First-principles data

Ag3Ba2Se2S2(100) slab [#139], 4.8 Å film by PBEsol => specific surface energy 0.51 J/m²
CoVGe(100) slab [#62], 8.9 Å film by PET-OMAD-S (machine-learned potential) => specific surface energy 2.32 J/m²
Al2PAs(100) slab [#31], 9.8 Å film by r²SCAN => specific surface energy 0.85 J/m²
Ir2CuO6 [P42/mnm], (100) surface, 8.9 Å film by r²SCAN => specific surface energy 1.72 J/m²
Al5As2Sb3(11-20) slab [#160], 4.2 Å film by PBEsol => specific surface energy 0.54 J/m²
Al5CuY3(10-10) slab [#189], 6.0 Å film by PBEsol => specific surface energy 1.49 J/m²
Rh4NiIn5 [P4/mmm], (110) surface, 4.4 Å film by SevenNet-l3i5 (machine-learned potential) => specific surface energy 0.97 J/m²
SrTe(10-10) slab [#194], 4.0 Å film by PET-OMAD-S+D3(BJ) (machine-learned potential) => specific surface energy 0.65 J/m²
PdMo2Hf3(010) slab [#65], 6.9 Å film by r²SCAN => specific surface energy 2.65 J/m²
NiRhP(10-10) slab [#189], 20.4 Å film by r²SCAN => specific surface energy 1.65 J/m²
GeSi6C(11-20) slab [#160], 5.5 Å film by LDA (remark: doubtful: it includes the strain energy of another functional's geometry) => specific surface energy 1.23 J/m²
AuBi [Fddd], (001) surface, 11.6 Å film by PBEsol => specific surface energy 0.43 J/m²
AlCuPtZr(110) slab [#216], 6.7 Å film by PBEsol => specific surface energy 1.76 J/m²
Zn3Pd(100) slab [#139], 9.4 Å film by r²SCAN => specific surface energy 1.29 J/m²
Mo6Ta(0001) slab [#166], 12.7 Å film by BEEF-vdW (remark: doubtful: it includes the strain energy of another functional's geometry) => specific surface energy 3.32 J/m²
Ni5Pt(101) slab [#123], 12.5 Å film by r²SCAN => specific surface energy 2.11 J/m²
Ag4Au(110) slab [#139], 6.1 Å film by r²SCAN => specific surface energy 1.05 J/m²
AlIr2NbCa(100) slab [#119], 8.3 Å film by SG4 (remark: doubtful: it includes the strain energy of another functional's geometry) => specific surface energy 1.78 J/m²
Zr6CuAs2 [P-62m], (10-10) surface, 19.2 Å film by HSE06 (remark: doubtful: it includes the strain energy of another functional's geometry) => specific surface energy 1.73 J/m²
Cs2AuH5 [I4mm], (100) surface, 15.5 Å film by r²SCAN => specific surface energy 0.16 J/m²
Sn2V(101) slab [#140], 10.3 Å film by HSE06 (remark: doubtful: it includes the strain energy of another functional's geometry) => specific surface energy 0.98 J/m²
InMgCa3(001) slab [#63], 5.4 Å film by r²SCAN => specific surface energy 0.61 J/m²
VNiSi [Pnma], (100) surface, 5.9 Å film by HSE06 (remark: doubtful: it includes the strain energy of another functional's geometry) => specific surface energy 2.78 J/m²
KScS2 [R-3m], (11-20) surface, 3.8 Å film by HISS (remark: doubtful: it includes the strain energy of another functional's geometry) => specific surface energy 0.43 J/m²